Calculated properties

La3O2NSe (R3m) was studied in DFT-r2SCAN, where its magnetic moment per atom equals 0.00 μB/atom.